According to DD-PBE0 on HSE06 geometries, Sc_{Mg} in MgO [#225] (charge 0, spin 1/2, about D4h symmetry) has a sum of Mg atomic spin populations of 0.06 electrons, a sum of O atomic spin populations of 0.18 electrons and a sum of Sc atomic spin populations of 0.76 electrons.